Q: What does r2SCAN give for the (001) surface of La3Pt4Zn7 (Immm)?
A: The WF is 3.1 eV.

Q: What does HSE06 give for rhombohedral Tm4N3Se (R-3m, No. 166)?
A: The formation energy per atom is -1.9 eV/atom.

Task: estimate the r2SCAN result for tetragonal In2SeS2 (I41/amd, No. 141) (nonmagnetic calculation).
Answer: D_calc 4.83 g/cc and atomisation energy per atom 3.37 eV/atom

Q: What does r²SCAN+U give for melilite CoSr2Ge2O7?
A: The modulus of elasticity in shear is 35 GPa and the Young's modulus is 92 GPa.

Task: estimate the r2SCAN result for the (0001) rhombohedral bismuth indium sulfide BiInS2 surface (R-3m, No. 166).
Answer: VBM depth below vacuum 4.7 eV

Q: What does PBEsol give for NdZrSb (I4/mmm)?
A: The volume is 26 Å^3/atom.

Q: What does r²SCAN, harmonic give for Ba3ZnAl4 (Pmmn)?
A: The softest optical mode frequency at the Γ point (r2SCAN, negative for an unstable mode) is 28 cm⁻¹, the largest vibrational wavenumber at the Brillouin-zone centre (r2SCAN, LO shift omitted) is 328 cm⁻¹, the lowest cell-doubling phonon frequency (r2SCAN, negative if imaginary) is -12 cm⁻¹, the r²SCAN minimum phonon frequency (negative if imaginary, otherwise set to 0) is -12 cm⁻¹ and the ω_max (r2SCAN) is 329 cm⁻¹.

Task: estimate the r2SCAN result for orthorhombic MoPt2 intermetallic (Immm, No. 71).
Answer: net spin moment 0.0 μ_B/atom